{"formula": "C4H12F2CuN20", "sg": "P4nc", "xc": "HSE06+D3(BJ)", "formation energy [eV/atom]": -0.13}
{"formula": "tetragonal zircon BiVO4", "case": "+1.6% biaxial strain in the (100) plane", "xc": "r2SCAN", "remark": "doubtful", "electron effective mass [m_e]": 1.29}
{"formula": "monoclinic C4H4I2CdN2", "sg": "C2/c, monoclinic", "xc": "rVV10", "mean distance from the Cd site to its 4 nearest neighbours [Å]": 2.730}
{"formula": "rhombohedral MgCrH6", "sg": "R-3, rhombohedral", "xc": "PBEsol", "density [g/cm³]": 2.797, "mean distance to the nearest neighbour [Å]": 1.741, "lattice constant a [Å]": 4.866, "lattice constant c [Å]": 7.153, "mean distance from the H site to its 2 nearest neighbours [Å]": 1.704}
{"formula": "double perovskite Ba2ErNbO6", "xc": "MACE-MPA-0 (machine-learned potential)", "formation energy [eV/atom]": -3.22}
{"formula": "trigonal HgLi2AcBi2", "sg": "P-3m1, trigonal", "xc": "SevenNet-0 (machine-learned potential)", "elastic constant C11 [GPa]": 47.81, "elastic constant C12 [GPa]": 28.50, "elastic constant C13 [GPa]": 26.93, "elastic constant C33 [GPa]": 39.35, "elastic constant C44 [GPa]": 6.11}
{"formula": "tetragonal HfNi2Si2", "sg": "I4/mmm, tetragonal", "case": "-0.5% uniaxial strain along [110]", "xc": "r2SCAN", "lattice constant a [Å]": 3.714, "lattice constant c [Å]": 9.630, "density [g/cm³]": 8.803, "mean distance to the nearest neighbour [Å]": 2.367, "shortest distance from Si to its first shell of neighbours [Å]": 2.244, "longest distance from Si to its first shell of neighbours [Å]": 2.295}
{"formula": "tetragonal Pt3Ni4Si", "sg": "P4/mmm, tetragonal", "case": "at 9 GPa", "xc": "GAM", "density of states within about 0.2 eV of the Fermi level [states/eV per atom]": 0.984, "spin polarisation near the Fermi level [%]": -51.33, "largest spin moment on one atom [μB]": 0.792}
{"formula": "rhombohedral GaAl2B2As5", "sg": "R3m, rhombohedral", "xc": "r2SCAN", "formation energy [eV/atom]": -0.16}
{"formula": "tetragonal CO2", "sg": "P4_2/mnm, tetragonal", "case": "at 0.5 GPa", "xc": "rVV10", "remark": "doubtful", "hole mass (harmonic mean over directions) [m_e]": 2.929}
{"formula": "trigonal Ga3SbAs4", "sg": "P3m1, trigonal", "case": "on the lattice of Ga3AlAs4", "xc": "SCAN", "density of states within about 0.2 eV of the Fermi level [states/eV per atom]": 0.325}
{"formula": "monoclinic Pd4Te3SeCl8", "sg": "Cm, monoclinic", "xc": "MACE-MPA-0+D3(BJ) (machine-learned potential)", "formation energy [eV/atom]": -0.57}